{"formula": "BaAl4O7", "sg": "Pmn2_1, orthorhombic", "case": "oxygen vacancy defect, site 4b, x/a = 0.13, y/b = 0.73, z/c = 0.83", "xc": "HSE06", "remark": "further charges may be stable", "transition level above valence band (+2/0) [eV]": 3.89, "transition level below conduction band (+2/0) [eV]": 2.17}
{"formula": "Sr2CaBi2", "sg": "P-3m1", "case": "(0001) surface, ending in Sr over Bi", "xc": "r2SCAN+rVV10", "tensile surface stress averaged over directions [N/m]": 0.4}